r²SCAN+rVV10 gives the (0001) face of Cd2YbSb2 (P-3m1, no. 164) (outermost layer Cd, subsurface Sb) a tensile surface stress τ averaged over in-plane directions of -0.3 N/m.
r²SCAN with HSE06 band edges predicts that Mo_As in enargite Cu3AsS4 (growth conditions giving the lowest defect formation energy) (remark: further charges may be stable) has a formation energy in the +1 charge state with the Fermi level at the valence band maximum of 0.10 eV.
DFT-r2SCAN predicts that the (11-1) face of lanarkite-type MoPb2O5 (outermost layer Pb, subsurface O) has a calculated electronic band gap of the surface of 3.11 eV.
DFT-HSE06 gives a nearest-neighbor Si_La–Sr_La pair in hexagonal La2O3 (P-3m1, no. 164) (remark: the host may rearrange around Si_La–Sr_La(+2)) a μ_spin(q = +2) of 2 Bohr magnetons.
DFT-r2SCAN gives spinel Cr2MnS4 (Fd-3m, no. 227) a NN Mn–S separation of 2.38 Å and a NN Cr–S separation of 2.42 Å.
r²SCAN with HSE06 band edges predicts that Te_Sb in IrSb2 (P2_1/c, no. 14) (crystallographic site 4e, x/a = 0.16, y/b = 0.64, z/c = 0.32) (remark: further charges may be stable) has a zero-phonon line for hole capture in charge state -1 of 0.47 eV, an E_rel (h⁺ capture at q = -1) of 0.18 eV, an average phonon energy for hole capture in charge state -1 of 14 meV, a lower limit of the Huang-Rhys parameter for hole capture at q = -1 of 13.4, a crossing-point barrier for nonradiative multiphonon hole capture by the center in charge state -1 of 0.11 eV and a peak emission energy Eem for hole capture at charge -1 (if radiative) of 0.29 eV.
DFT-r2SCAN predicts that the (010) face of Al23Ni6Y4 (C2/m, no. 12) (outermost layer Al23Ni6Y4, subsurface Al23Ni6Y4) has an E_vac − EF of 4.26 eV.
DFT-r2SCAN predicts that the (0001) surface of HfZrAu2Ga2 (P-6m2) (ending in half a plane of Zr over Ga) has an E_vac − EF of 3.03 eV.